formula	space group	case	functional	result
BaTiBi3	P63/mmc	substitutional Rb on the Ba site, site fraction 1/6	DFT (r2SCAN)	a-axis lattice constant 7.615 Å; length of lattice vector c 6.383 Å; average distance from the dopant site to its 12 nearest neighbors 3.807 Å; relative change in mean atomic volume 0.050 %
antiperovskite Ni3InN	-	substitutional P on the N site, 14.3% P doping	DFT (r2SCAN)	a-axis lattice constant 3.883 Å; average distance from the dopant site to its 6 nearest neighbors 2.153 Å; relative change in mean atomic volume 3.563 %